PBE predicts that wurtzite aluminum antimonide (P63mc, no. 186) (+4.5% shear strain between [11-20] and [0001]) has a lowest optical phonon at the zone centre (negative if imaginary) of 47.06 cm⁻¹.